DFT results

formula & space group & theory & result \\
\hline
chromium uranium oxide (Cr2UO6) & No. 162 & r²SCAN+U & bulk over shear modulus 2.46; longitudinal sound speed 6.82 km/s; transverse sound speed 3.50 km/s; mean sound speed 3.92 km/s; Debye temperature 523 K; minimum lattice thermal conductivity 1.5 W/(m K) \\
ZrNi4Ag & F-43m & r2SCAN & electrons per atom (filled shells, Zr 4d) 3.2; band centre from the Fermi level (filled shells, Zr 4d) -2.70 eV; electrons per atom (filled shells, Ni 3d) 8.9; band centre from the Fermi level (filled shells, Ni 3d) -1.90 eV; electrons per atom (filled shells, Ag 4d) 9.7; band centre from the Fermi level (filled shells, Ag 4d) -5.25 eV \\